Calculated properties

1. B2 VRu (#221), Fe_{V}, on 1 of 16 sublattice sites: r2SCAN largest spin moment on one atom 3.206 μB
2. Pt4Pd5Zn4 intermetallic, (110) slab, about 14 Å thick, orientation given in the ordered crystal's axes, with nickel in place of the outermost platinum: HSE06 (remark: doubtful) largest spin moment on one atom 1.044 μB